Calculated properties

When tetragonal In₄PAs₂Sb [P4̄2m, No. 111] is calculated with LDA, the bulk modulus is 59 GPa.
When Mg3Zn2O5 [R-3m] (+1.6% biaxial strain in the (0001) plane) is calculated with r2SCAN, the energy relative to the unstrained cell is 5.543 meV/atom and the mean in-plane stress, positive in tension is 5.937 GPa.